formula & space group & system & theory & remark & largest spin moment on one atom [μB] \\
\hline
NiMnCl$_2$I$_2$ & No. 8 & - & rev-vdW-DF2 & - & 4.347 \\
SnGeSi4N8 & Pm & neutral Si vacancy (site 4 of 4), 28-atom cell & PBE & doubtful & 0.678 \\
TiVO4 & P-421m & (100) surface, 6.8 Å film & PBEsol & - & 1.145 \\
zinc silicate phase II & - & neutral missing Zn atom (v$_{\mathrm{Zn}}$), 28-atom cell & WC & - & 0.262 \\
CrNaSe$_2$(11$\bar{2}$0) slab & No. 166 & 3.7 Å film & PBEsol & - & 2.713 \\
NiSrO$_2$ & No. 63 & - & HSE06 & - & 0.001 \\
Ru$_2$SnBa$_3$O$_9$ & No. 164 & - & PBEsol & doubtful & 1.293 \\
InGa2Al2N5 & Cm & neutral N vacancy (next to 3 Ga and 1 In), 30-atom cell & mBJ & - & 0.102 \\